Relaxed structures from a DFT study of N on O's site near the interface of amorphous HfO2 on amorphous In3GaZn2O8

They can include metastable forms and reference structures, such as a clean host or a free molecule. Learned potentials proposed many of the starting structures, and made any amorphous part.

A periodic cell (Ga20Hf80In60NO319Zn40, charge +2, net moment 1 μB), relaxed in HSE06:
520
Lattice="11 11 0 -11 11 0 0 0 26.6804" pbc="T T T"
O -5.786 14.369 0.053
O 4.345 5.884 0.331
In 1.697 9.275 0.256
O 4.344 16.757 0.334
In 1.742 20.228 0.264
O -5.941 10.969 0.516
O 5.04 11.065 0.54
O -7.503 8.273 0.741
O 3.463 8.344 0.722
Ga 0.816 15.074 0.746
Ga 0.843 4.087 0.753
O -0.48 5.41 0.924
In -1.356 12.813 0.942
O -0.513 16.384 0.91
In -1.353 1.835 0.95
O 0.393 7.817 1.126
Zn -5.982 12.78 1.136
Zn 5.077 12.92 1.115
O 0.453 18.747 1.104
O -3.965 5.291 1.437
Zn -4.097 7.368 1.407
Zn 6.925 7.47 1.439
O -3.946 16.391 1.41
O -3.593 9.692 1.48
O 7.448 9.681 1.47
O -2.15 7.36 1.569
O -2.108 18.386 1.608
In -1.401 9.404 1.782
In -1.37 20.417 1.795
O 0.627 2.592 1.919
O 0.691 10.249 1.895
In 1.911 11.971 1.908
O 0.581 13.593 1.905
O 0.714 21.181 1.902
O 1.951 5.092 1.95
In -6.13 9.504 1.992
In 4.825 9.564 1.962
In -9.105 11.918 1.971
Zn -5.235 15.113 2.027
O 1.939 16.057 1.96
In 3.645 6.583 2.114
In 3.663 17.517 2.111
Zn -3.79 11.42 2.349
Zn 7.22 11.425 2.285
In -2.09 5.266 2.351
Ga 0.725 6.472 2.392
O 3.562 13.18 2.438
In -2.117 16.276 2.352
Ga 0.741 17.446 2.407
O -1.767 11.416 2.459
O 9.257 11.421 2.49
O -7.446 13.103 2.497
O -4.561 13.276 2.455
O 6.458 13.301 2.518
Zn 5.948 15.148 2.499
O -1.802 3.205 2.764
O -5.606 7.606 2.763
O 5.369 7.678 2.753
O -1.831 14.233 2.814
O 3.095 10.447 2.936
O -7.878 10.388 2.966
Zn 3.062 3.836 3.228
O 4.644 5.043 3.335
O 2.097 7.381 3.279
Zn 3 14.827 3.279
O 2.119 18.332 3.306
O 5.761 10.738 3.547
O 4.592 16.042 3.48
O -5.247 10.685 3.598
O -0.51 6.001 3.654
In 1.502 9.279 3.672
O -0.492 16.936 3.66
In 1.541 20.231 3.714
Zn 4.203 11.877 3.85
O -0.766 9.136 3.884
Zn -6.812 11.818 3.935
Zn -3.34 13.543 3.912
O -0.713 20.097 3.908
In 0.043 3.298 3.991
Zn 7.798 13.427 3.961
In -0.027 14.418 4.022
O -3.102 5.623 4.234
O 0.728 1.223 4.322
O 0.613 12.354 4.337
O -3.064 16.645 4.273
In 9.955 11.123 4.526
In -1.081 11.163 4.488
In 5.78 6.561 4.579
In -1.769 7.405 4.647
In -1.775 18.401 4.631
O 1.874 3.989 4.707
In -5.223 6.589 4.666
O 7.273 8.115 4.816
O 1.829 15.036 4.773
O -3.721 8.1 4.894
O -3.028 11.72 4.872
O 8.017 11.667 4.939
In 6.605 9.936 5.304
In -4.37 9.931 5.358
O 3.437 12.329 5.508
O -1.181 3.625 5.612
O 3.821 6.911 5.655
O 1.806 9.35 5.73
O -7.431 12.283 5.655
O -3.961 14.149 5.676
O 7.076 14.084 5.67
O -1.205 14.716 5.727
O 3.853 17.984 5.689
Ga -2.889 4.634 5.827
O -9.14 9.37 5.785
Ga -2.919 15.69 5.886
In 2.573 5.27 6.155
In 1.496 12.095 6.243
In 2.647 16.323 6.173
O -4.67 5.502 6.34
O 4.707 9.709 6.316
In -9.404 11.958 6.279
O -4.661 16.602 6.334
O -1.077 7.888 6.531
Ga 3.306 8.478 6.473
O -6.196 9.729 6.482
O 10.642 10.975 6.531
O -0.42 11.064 6.537
Ga -7.629 8.528 6.568
O -1.121 18.815 6.555
In -3.334 12.446 6.826
Zn 5.512 14.592 6.846
Ga 4.228 11.406 6.903
In 7.611 12.409 6.935
Zn -5.525 14.628 6.862
Zn 0.267 9.198 6.957
Zn 0.263 20.109 6.953
Ga -6.627 11.436 7.117
O 7.415 10.343 7.191
O -3.475 10.388 7.206
O -2.161 5.246 7.435
O 1.002 5.457 7.439
O 5.551 12.566 7.379
O 3.798 4.296 7.464
O 3.834 15.271 7.453
O 1.064 16.559 7.459
In -0.402 3.889 7.632
O -5.311 12.636 7.559
In -0.295 15.003 7.633
O -2.218 16.224 7.601
O 0.873 2.155 7.908
Ga -1.773 6.961 7.909
O 2.699 11.284 7.905
O 0.809 13.237 7.924
O -8.194 11.229 8.027
Ga -1.901 18.029 7.976
O -1.922 2.277 8.054
Zn 6.112 6.234 8.093
Zn -4.583 6.026 8.155
O 2.762 8.107 8.21
O -2.103 13.245 8.224
O 2.81 19.105 8.273
In -0.729 11.604 8.592
In 10.299 11.567 8.559
O -3.376 7.5 8.721
O 7.489 7.543 8.74
O -4.798 15.197 8.713
O 6.349 15.059 8.792
O 0.425 20.722 8.848
Zn 1.479 6.679 8.908
O 0.412 9.764 8.861
Zn 1.484 17.724 8.983
In -3.847 9.552 9.072
In 7.007 9.685 9.088
O -0.525 6.984 9.268
Zn 2.141 12.9 9.341
In -2.904 14.922 9.346
O -0.605 18.024 9.303
Zn 5.415 12.329 9.391
Zn -8.835 12.884 9.365
In 4.217 4.484 9.529
In 2.604 9.765 9.516
In 4.306 15.472 9.492
In -8.529 9.74 9.578
O 4.996 10.393 9.565
Zn -5.297 12.594 9.585
In -2.966 3.335 9.724
O 9.012 10.029 9.735
O -5.487 10.705 9.661
O 7.281 12.221 9.708
O -0.948 4.202 9.768
O -5.714 6.392 9.787
O 5.211 6.461 9.833
O -1.992 10.188 9.827
O -0.863 15.261 9.795
O -6.974 13.461 9.905
O 3.985 13.473 9.858
O 2.661 16.651 10.25
O 2.608 5.68 10.254
Ga -0.47 8.78 10.269
Ga -0.551 19.817 10.273
O -0.581 1.163 10.52
O -0.442 12.26 10.521
O 2.365 11.44 10.707
O -3.746 13.492 10.711
O 1.311 19.056 10.741
Ga -1.165 5.872 10.751
O 1.304 8.11 10.756
O -8.708 11.431 10.777
Ga -1.154 16.963 10.829
In -4.015 6.961 11.008
In 6.979 7.042 10.98
O -4.315 8.949 11.147
O -2.936 16.244 11.13
In 3.791 18.181 11.097
O 1.659 2.955 11.169
O -2.951 5.243 11.167
In 3.741 7.172 11.191
O 6.63 9.065 11.153
In 8.508 11.576 11.25
O 1.687 13.958 11.204
O -1.762 7.655 11.279
O -7.278 9.177 11.273
O -1.875 18.664 11.338
O 3.566 9.147 11.541
Ga -5.699 10.142 11.509
Ga 5.15 10.126 11.53
In -0.343 14.063 11.541
In -0.384 3.002 11.564
In -1.964 11.332 11.64
O -2.489 2.692 11.742
N -2.917 13.296 11.732
Zn -10.26 11.369 11.885
In -7.44 12.896 11.931
In 3.589 12.925 11.904
Zn 0.936 11.417 11.972
O 4.036 4.068 12.104
In 2.026 4.76 12.123
O -0.281 9.784 12.102
O 4.057 15.033 12.129
In 2.075 15.775 12.13
O -0.242 20.674 12.097
O -0.126 5.204 12.167
O 5.407 11.877 12.224
O -0.111 16.212 12.163
O -5.573 11.881 12.283
O -5.646 6.709 12.52
O 5.42 6.729 12.537
In 1.291 8.339 12.809
In 1.245 19.28 12.819
Zn -2.947 4.175 12.913
Zn -2.936 15.042 12.866
O 8.03 10.702 13.022
O 2.591 6.597 13.148
In -1.92 8.604 13.129
O -0.372 12.518 13.113
In -1.93 19.809 13.101
O -0.19 1.514 13.166
O -2.978 10.438 13.172
O 2.574 17.593 13.157
Ga 4.999 5.07 13.263
Ga 4.984 16.07 13.284
O 2.472 11.937 13.458
O -5.82 9.801 13.627
O -8.386 11.987 13.567
O 5.184 9.858 13.674
O -4.58 15.081 13.797
O 6.401 15.077 13.817
O -0.37 18.447 13.847
O -0.296 7.46 13.865
O 1.195 14.887 13.926
O 1.232 3.904 13.959
O -3.33 7.457 14.005
Zn -5.14 8.011 13.969
Zn 5.842 8.046 13.983
O 7.698 7.741 14.106
Hf -4.674 11.377 14.225
Hf 6.348 11.41 14.225
Zn -7.629 10.344 14.332
Zn 3.354 10.365 14.318
O -1.791 4.524 14.426
Hf -0.036 5.526 14.379
O -1.797 15.497 14.369
Hf -0.058 16.542 14.373
O 2.224 8.761 14.639
O 2.221 19.753 14.622
Hf 1.192 1.998 14.699
Zn 9.783 11.726 14.72
Hf 1.142 13.015 14.698
Zn -1.218 11.661 14.861
O 4.319 5.296 14.986
O 4.297 16.281 15.002
O -5.796 12.92 15.118
O 5.171 12.909 15.087
Hf 3.121 6.985 15.335
Hf 3.116 17.986 15.339
O -10.516 10.924 15.379
O 0.495 10.922 15.358
O 8.068 11.434 15.397
O -2.98 11.545 15.405
Zn -2.75 6.652 15.603
Zn -2.742 17.731 15.585
O -0.542 2.408 15.692
O -6.122 7.958 15.664
O 4.872 7.972 15.676
O -0.56 13.41 15.691
O 1.479 5.89 15.809
Hf -5.199 14.893 15.782
Hf 5.802 14.883 15.786
O 1.459 16.89 15.794
O -1.003 5.925 16.243
O -5.185 10.729 16.162
O 5.856 10.763 16.19
O -8.54 13.361 16.241
O 2.426 13.368 16.192
O -1.032 16.923 16.216
O -7.902 10.704 16.283
O 3.105 10.718 16.262
O -4.102 5.438 16.422
O -3.545 13.836 16.436
O 7.467 13.794 16.388
Hf -1.766 14.856 16.448
O -4.064 16.453 16.389
Hf -1.742 3.827 16.456
Hf -9.643 9.73 16.695
Hf 1.375 9.71 16.692
Hf -6.684 12.202 16.852
Hf 4.337 12.189 16.855
O -3.361 7.948 17.033
O 7.63 7.942 17.074
O 2.447 7.834 17.223
Hf -5.201 8.919 17.197
Hf 5.799 8.93 17.207
O 2.445 18.816 17.225
Hf -3.237 11.947 17.348
Hf 7.78 11.911 17.326
O -6.362 14.401 17.349
O 4.625 14.381 17.34
O -0.219 8.287 17.373
O -0.227 19.274 17.381
O 0.142 4.116 17.602
Hf 0.636 6.409 17.637
O 0.136 15.124 17.581
Hf 0.636 17.406 17.631
O -1.543 10.703 17.652
O 9.468 10.692 17.682
Hf 2.023 3.321 17.917
Hf 2.022 14.319 17.891
O -1.756 2.094 18.239
O -2.366 4.662 18.215
O -1.758 13.101 18.232
O -2.359 15.677 18.216
Hf -1.971 8.819 18.337
O -5.078 12.269 18.325
O 5.938 12.27 18.326
Hf -3.93 6.015 18.373
O -5.693 7.388 18.438
O 5.302 7.396 18.442
Hf -3.926 17.023 18.356
Hf -1.966 19.814 18.358
O -6.514 9.892 18.524
O 4.486 9.904 18.523
O -3.793 10.027 18.512
O 7.212 10.028 18.525
O -9.72 10.678 18.48
O 1.285 10.675 18.462
O 2.182 5.194 18.709
O -7.642 12.889 18.69
O 3.348 12.873 18.661
O 2.176 16.186 18.695
O 0.899 2.146 19.134
O 0.895 13.148 19.106
Hf -0.514 0.58 19.237
Hf -0.514 11.578 19.218
O -5.025 15.808 19.329
O 5.971 15.799 19.339
Hf -0.944 3.692 19.442
Hf -7.366 8.156 19.425
Hf 3.646 8.159 19.444
Hf -0.938 14.695 19.434
O -0.305 5.893 19.504
O -2.651 7.202 19.492
Hf -5.77 13.999 19.46
Hf 5.23 13.988 19.454
O -0.306 16.894 19.499
O -2.658 18.195 19.503
O 1.533 7.74 19.76
O 1.528 18.739 19.757
O -0.977 9.502 19.98
Hf -5.119 10.694 20.029
Hf 5.895 10.709 20.035
O -0.982 20.497 20.008
Hf -8.504 11.692 20.111
Hf 2.492 11.689 20.094
O 6.819 13.437 20.514
O -4.17 13.452 20.502
Hf 1.54 5.795 20.64
Hf 1.538 16.793 20.632
O -1.169 1.961 20.707
O -2.289 4.517 20.728
O 3.639 6.557 20.682
O -6.483 12.042 20.738
O 4.509 12.048 20.719
O -1.166 12.955 20.683
O -2.275 15.514 20.734
O 3.635 17.552 20.656
O -8.281 9.733 20.758
O 2.716 9.738 20.761
O -5.939 9.019 20.906
O 5.06 9.037 20.908
O 0.488 4.008 21.038
O -10.364 11.204 21.011
O 0.63 11.201 20.99
O 0.491 15.004 21.026
Hf -1.692 6.354 21.141
Hf -1.691 17.359 21.139
Hf 0.707 9.088 21.192
O -6.684 14.695 21.186
O 4.293 14.69 21.151
Hf 0.713 20.087 21.198
O -3.69 10.632 21.374
O 7.318 10.645 21.387
O -8.693 12.94 21.737
O 2.296 12.932 21.718
O 0.119 6.989 21.879
O 0.116 17.994 21.875
Hf -3.519 14.505 21.987
Hf 7.49 14.49 21.995
Hf 0.321 2.164 22.087
O -2.959 7.608 22.095
Hf 0.31 13.157 22.073
O -2.944 18.634 22.095
Hf 4.4 16.494 22.234
Hf 4.391 5.496 22.271
O -4.584 5.209 22.393
O -4.586 16.233 22.388
O 2.258 5.629 22.548
O 2.261 16.644 22.533
Hf -7.096 9.135 22.611
Hf 3.898 9.166 22.615
Hf -2.791 9.521 22.653
Hf 8.231 9.546 22.666
Hf -6.837 13.154 22.68
Hf 4.153 13.16 22.653
O 1.965 8.57 22.828
O -0.772 9.399 22.784
O 1.969 19.564 22.826
O -0.755 20.419 22.806
O -2.131 5.372 23.079
O -6.795 11.03 23.13
O 4.223 11.06 23.125
O -2.138 16.388 23.08
O -2.082 13.63 23.243
O -2.103 2.628 23.281
O -6.196 7.369 23.274
O 4.804 7.406 23.28
O -4.794 13.364 23.255
O 6.198 13.369 23.262
O 4.037 15.055 23.635
O 0.623 0.692 23.734
O 0.592 11.687 23.709
O -6.932 15.05 23.692
O 0.429 3.257 23.826
Hf -3.73 6.59 23.804
Hf 1.356 6.871 23.826
O 0.435 14.263 23.808
Hf -3.73 17.615 23.783
Hf 1.36 17.869 23.826
O -2.373 10.914 24.217
O -3.719 8.657 24.258
O 7.306 8.665 24.262
O 8.636 10.928 24.26
Hf -1.269 15.216 24.529
Hf -1.277 4.228 24.555
Hf -3.429 12.692 24.643
O -7.76 12.822 24.594
O 3.209 12.844 24.559
Hf -0.487 10.252 24.674
Hf 7.541 12.719 24.678
Hf -0.464 21.264 24.697
O -0.054 5.921 24.916
O -7.255 9.184 24.855
O 3.737 9.244 24.85
O -4.862 11.223 24.945
O 6.152 11.203 24.948
O -0.068 16.922 24.905
O -5.232 5.803 25.007
O 5.756 5.835 24.997
O 2.829 6.325 25.045
O 2.817 17.303 25.05
O 0.585 8.515 25.24
Hf 1.17 12.906 25.25
O 0.605 19.514 25.245
Hf 1.189 1.921 25.269
Hf -6.872 11.097 25.266
Hf 4.143 11.153 25.275
O -2.982 14.52 25.436
O -2.948 3.515 25.496
O -2.573 6.257 25.481
O -2.59 17.272 25.492
Hf -6.496 7.38 25.603
Hf 4.502 7.451 25.593
Hf 3.843 15.33 25.601
Hf 3.866 4.415 25.654
Hf -3.712 9.908 26.084
Hf 7.328 9.914 26.07
O -0.132 0.591 26.202
O -0.39 3.141 26.219
O -1.709 9.165 26.215
O -0.14 11.567 26.18
O -0.421 14.121 26.191
O -1.674 20.16 26.225
O 2.176 3.55 26.269
Zn -4.25 4.673 26.315
O 2.151 14.514 26.279
Zn -4.095 15.846 26.256
Hf -0.971 7.124 26.362
O 5.273 14.174 26.369
Hf -0.95 18.12 26.37
O 6.057 8.347 26.548
O -8.602 11.288 26.53
O 2.382 11.324 26.503
O -4.936 8.291 26.551
O -3.02 11.972 26.588
O 7.965 11.974 26.638
